Computed values

PBE+D3(BJ) run on TiSn2S4Se2 in C2/m, 2D sheet, 1 monolayer finished: formation energy = -0.59 eV per atom
SevenNet-l3i5 (machine-learned potential) run on CoMnN2 in R3m finished: formation energy = -0.22 eV per atom